Computed values

crystal & symmetry & system & experimental value & theory & remark & result \\
\hline
AgGaO2 & P3m1 & (11-20) surface, 9.6 Å film & - & PBE & doubtful: the cells may differ in a second way, such as a distortion that only some of them made, so their differences needn't come from the stated change & surface formation energy 0.0 J/m^2 \\
cadmium antimonide (CdSb) & Pbca & (010) slab, 8.2 Å thin film & - & r2SCAN & - & ionisation energy 4.6 eV \\
YScTa2O8 & P2 & neutral V_O (next to 1 Sc, 1 Ta and 1 Y), 24-atom host supercell & - & PBE & - & avg. 1NN radial relaxation around the defect (+ outward, − inward) -0.021 Å; largest host-atom relaxation distance 0.110 Å \\
Ti3Se4 & P6_3/m & - & - & SevenNet-l3i5 (machine-learned potential) & - & ΔE_f -1.2 eV atom⁻¹ \\
tantalum disulfide (TaS2) & R-3m & two-dimensional structure, layer number N = 1 & - & MS2 & - & calculated band-gap energy 0.0 eV \\
rutile germanium dioxide(001) surface & P4_2/mnm & 7.3 Å thin film & - & PBEsol & - & ionisation energy 6.9 eV \\
MoSeTe & P-3m1 & biaxially strained by +1.2% in the ordered crystal's own (0001) plane & - & HSE06 & - & calculated largest eigenvalue gap in the neighborhood of the Fermi level 0.855 eV; calculated HOMO-LUMO gap 0.855 eV \\
ordered MoSe0.5Te1.5 & P3m1 & Cl_Te (site 3 of 3), 1 of 12 replaced & - & rev-vdW-DF2 & - & unit cell dimension a 3.450 Å; c 13.81 Å; average nearest-neighbor distance at the 3-coordinate dopant site 2.480 Å; change in cell volume per atom -1.266 % \\
Cu3Au-type MnPt3(111) surface & - & 6.7 Å thin film & - & PBEsol & - & surface formation energy 2.0 J/m^2 \\
nickel monoaluminide (NiAl) & R-3m & biaxially strained by +1.6% in the (0001) plane ({111} in cubic notation) & - & PBE & - & density of states N(E) averaged over approximately E_F ± 0.4 eV 0.496 states/eV per atom \\
MgZnAl4O8 & F-43m & - & - & SevenNet-0 (machine-learned potential) & - & B_0 181 GPa \\
ordered Sc0.75Al0.25N(11-20) surface & R-3m & 6.2 Å thin film & - & HSE06 & - & E_vac − E_CBM 2.0 eV \\
Al2B3As5 & Cm & C_As (site 4 of 5), 1 of 15 replaced & - & PBEsol & - & unit cell dimension a 6.112 Å; cell length b 3.529 Å; c 15.27 Å; average nearest-neighbor distance at the 4-coordinate dopant site 1.799 Å; change in cell volume per atom -4.949 % \\
In2YAlN4 & P3m1 & neutral N vacancy (next to 1 Al), under +1.5% of biaxial strain in the (0001) plane (on the ordered crystal's own axes), 32-atom cell, from the pure elements & - & PBE & - & formation energy 3.4 eV \\
A-lanthanum oxide & - & neutral La_i, 30-atom host supercell & - & r2SCAN0 & doubtful & total spin magnetic moment of the cell 0.000 μB; largest single-site spin moment (m_max) 0.000 μB \\
ordered WS0.5Se1.5 & P2/m & two-dimensional structure, layer number N = 1 & - & revPBE & doubtful & E_vac − E_CBM 3.5 eV \\
VGe3 & Pm-3n & - & - & PBEsol & - & density of states N(E) averaged over approximately E_F ± 0.4 eV 0.647 states/eV per atom; spin polarization near E_F -16.93 %; largest single-site spin moment (m_max) 1.357 μB \\
KBe2BO3F2 & R32 & As_O, 1 of 12 replaced & - & PBEsol & - & total spin magnetic moment of the cell 1 μB; largest single-site spin moment (m_max) 0.182 μB \\
TiPtSiGe(010) surface & Pmc2_1 & 6.5 Å thin film & - & r2SCAN & doubtful: it includes the strain energy of another functional's geometry & surface formation energy 1.5 J/m^2 \\
rhodium trifluoride (RhF3) & R-3c & - & formation enthalpy = -143.6 kcal/mol, or -1.557 eV/atom (298 K) & PBEsol & - & ΔE_f -1.6 eV atom⁻¹ \\
TiIrO4(100) surface & Cmmm & 6.4 Å thin film & - & vdW-DF-cx & - & E_vac − E_F 5.7 eV \\
LuOs2Si2(100) surface & I4/mmm & 8.2 Å thin film & - & PBEsol & - & calculated band-gap energy 0.0 eV \\
B4 magnesium oxide & - & neutral V_Mg, 48-atom host supercell & - & PBEsol & - & avg. 1NN radial relaxation around the defect (+ outward, − inward) 0.233 Å; largest host-atom relaxation distance 0.316 Å \\
Cs2TiPS & P2/m & Se_P, 1 of 5 replaced & - & PBEsol & - & density of states N(E) averaged over approximately E_F ± 0.4 eV 0.718 states/eV per atom; spin polarization near E_F 47.60 %; total spin magnetic moment of the cell 7.407 μB; largest single-site spin moment (m_max) 1.478 μB \\
TiSi & Cmmm & (010) surface, 8.4 Å film & - & r2SCAN & - & surface formation energy 1.2 J/m^2 \\
ordered CdS0.8Se0.2(11-20) surface & R3m & 6.3 Å thin film & - & PBE & - & avg. NN distance r_NN 2.524 Å; film thickness t from the outermost nuclear positions 4.789 Å; smallest interatomic separation 2.485 Å \\
InGaSSe & P-6m2 & Sb substituting for Se, 1 in 8 & - & LDA & doubtful: the moment doesn't fit the electron count, so bands are partly filled on this k-mesh & total spin magnetic moment of the cell 0.556 μB; largest single-site spin moment (m_max) 0.050 μB \\
zinc silicon nitride (ZnSiN2) & P3m1 & (11-20) slab, 4.6 Å thin film & - & PBEsol & - & avg. NN distance r_NN 1.753 Å; film thickness t from the outermost nuclear positions 3.427 Å; smallest interatomic separation 1.640 Å \\
Sn2GeSe6 & P-31m & two-dimensional structure, layer number N = 1 & - & rev-vdW-DF2 & - & cleavage energy E_cl 0.3 J/m^2 \\
SnGeSb2Te5(010) surface & Cm & 6.2 Å thin film & - & r2SCAN & doubtful: it includes the strain energy of another functional's geometry & surface formation energy 0.1 J/m^2 \\
β-silicon carbide(110) surface & - & 7.7 Å film with H-terminated surfaces & - & r2SCAN+D3(BJ) & - & ionisation energy 5.3 eV \\
Al3Sn & I4/mmm & - & - & PBE & - & density of states N(E) averaged over approximately E_F ± 0.4 eV 0.465 states/eV per atom \\